Simulation summary

thermal ALD of TiSi₂ by sequential TiCl₄ and then Si₂H₆ exposures on Si/Ti-terminated C54-type TiSi₂(131) (axes ordered a < b < c), doses: 10 Pa for 2 s then 100 Pa for 10 s, with 5 s purges; a mean-field microkinetic model on optB88-vdW//rev-vdW-DF2 (worse than guessing on published processes) (remark: this model missed its lab check; some by-products' volatility is assumed; saturation is unsure, as dense layers rebuild the surface; no growth of TiSi2; that may be false, as this functional puts deposition too far uphill); net Si growth per cycle (100 °C) 0.00 atoms/nm²; net Ti growth per cycle (100 °C) 0.00 atoms/nm²; net Si growth per cycle (200 °C) 0.00 atoms/nm²; net Ti growth per cycle (200 °C) 0.00 atoms/nm²; net Si growth per cycle (300 °C) 0.00 atoms/nm²; net Ti growth per cycle (300 °C) 0.00 atoms/nm²